DFT results

A surface N atom (bonded to 3 Si, and to Si of the adsorbate; level with the adsorbate-free surface's top heavy atom) beside intact adsorbed SiMe2(NMe2)2 on bare β-Si3N4(0001) (coverage 0.67 per nm²) was studied in HSE06 ΔSCF on r2SCAN+rVV10 geometries (remark: its lab check passed, but had no case like this; the surface is metastable, as it has a lower form; at best metastable, as a reacted form is lower), where its N 1s binding energy (referenced to the vacuum level of the adsorbate-free surface, calibrated to one measured line) equals 403.57 eV and its N 1s BE shift from the substrate signal equals 0.91 eV.

Within HSE06 ΔSCF on r2SCAN+rVV10 geometries, an N atom (bonded to 2 C and Si, and to Hf of the surface) of intact adsorbed SiH3(NiPr2) on bare monoclinic HfO2(-111) (coverage 0.76 per nm²) (remark: its lab check passed, but had no case like this; at best metastable, as a reacted form is lower) is found to have a N 1s binding energy (referenced to the vacuum level of the adsorbate-free surface, calibrated to one measured line) of 403.38 eV.

Within PBEsol ΔSCF on r2SCAN+rVV10 geometries, an N atom (in C4H12HfN2; bonded to 2 C and Hf, and to Ti of the surface) of the adsorbed product of the step Hf(NMe2)3* → Hf(NMe2)2* + NMe2* (earlier: Hf(NMe2)4 dissociates at its bond to NMe2) on bare TiN(100) (coverage 0.86 per nm²) (remark: its lab check passed, but had no case like this; the program warned about the relaxation's electronic state; the product may have lower forms) is found to have a N 1s BE (vs. E_F, one-point calibration to experiment) of 399.00 eV and a N 1s BE shift from the substrate signal of 1.57 eV.

Within PBEsol ΔSCF on r2SCAN+rVV10 geometries, an N atom (in C16H41N4Ta; bonded to 2 C and Ta) of reacted Ta(NtBu)(NEt2)3 (turned into C16H41N4Ta (with H2 from the slab, on O)) on amorphous Al2O3 with 7.2 OH per nm² (coverage 0.45 per nm²) (remark: its lab check passed, but had no case like this; one small patch, and a learned potential made the glass; the surface is metastable, as it has a lower form; other products may be lower) is found to have a N 1s binding energy (referenced to the vacuum level of the adsorbate-free surface, calibrated to one measured line) of 403.71 eV.

Within PBEsol ΔSCF on r2SCAN+rVV10 geometries, an N atom (in C6H18N3Sn; bonded to 2 C and Sn; accepting an H bond from N) of the adsorbed product of the step N-H* + Sn(NMe2)4 → N-Sn(NMe2)3* + HNMe2 on AlN(10-10), with one NH2 on each top Al and one H on each top N (coverage 1.08 per nm²) (remark: its lab check passed, but had no case like this; the product may have lower forms) is found to have a N 1s binding energy (referenced to the vacuum level of the adsorbate-free surface, calibrated to one measured line) of 401.95 eV and a N 1s BE shift from the substrate signal of 1.01 eV.

An N atom (in C4H12N, which has no bond to the surface; bonded to 2 H and 2 C; donating 2 H bonds to O) of reacted HNEt2 (turned into C4H12N (with H from the slab, with no bond to the surface)) on α-quartz SiO2(0001) with 9.7 geminal silanols per nm² (coverage 0.70 per nm²) was studied in r2SCAN ΔSCF on r2SCAN+rVV10 geometries (remark: its lab check passed, but had no case like this; other products may be lower), where its N 1s binding energy (referenced to the vacuum level of the adsorbate-free surface, calibrated to one measured line) equals 406.69 eV.